We ran DFT (PBEsol) on the (110) surface of Mo3MnAl2 (P4mm) (4.4 Å film) (remark: doubtful) and found that its surface energy γ is 2.26 J m-2. When the (100) NbAsP surface (C2/m, No. 12) (4.0 Å film) is calculated with DFT (PBE), the surface energy γ is 1.33 J m-2. We ran SevenNet-l3i5+D3(BJ) (machine-learned potential) on the (100) YSc$_{2}$In$_{2}$N$_{5}$ surface (C2/m, No. 12) (14.0 Å film) and found that its surface energy γ is 2.06 J m-2. When the (11$\bar{2}$0) TiSiC$_{2}$ surface (P3m1, No. 156) (6.4 Å film) is calculated with DFT (PBE), the surface energy γ is 1.93 J m-2.